[r2SCAN ΔSCF on r2SCAN+rVV10 geometries] clean (-111) face of HfO2 in the monoclinic phase, surface Hf atom (bonded to 6 O and H; 0.8 Å below the adsorbate-free surface's top heavy atom; one of 2 alike) beside reacted trisilylamine (split into SiH3 (on O) and H6NSi2 (on Hf)), surface coverage 0.76 nm⁻² (remark: its lab check passed, but had no case like this; other products may be lower; less sure for a transition metal in a compound): Hf 4f7/2 relative binding energy (substrate line set to zero) = -0.15 eV, initial-state contribution to the Hf 4f7/2 core-level shift relative to the substrate peak = -0.25 eV, Hf 4f7/2 final-state shift vs. the substrate line = 0.10 eV